DFT results

Co1 Mn1 Ni6 (P4/mmm), +1.6% (001) biaxial strain | PBEsol | spin polarization near EF -66.24 % | maximum local spin moment 3.211 μ_B | strain energy 4.205 meV/atom | mean biaxial stress (tension positive) 4.277 GPa
Pb6S5Se (C2/m), at 8 GPa | PW91 | calculated band-gap energy 0.00 eV
Co4 Mo1 Ti1 (F-43m) | PBEsol | average DOS within approximately ±0.2 eV of the Fermi level 1.743 states/eV per atom
O7 Sr1 V4 (C2/c) | PBE+U | formation energy per atom -2.56 eV per atom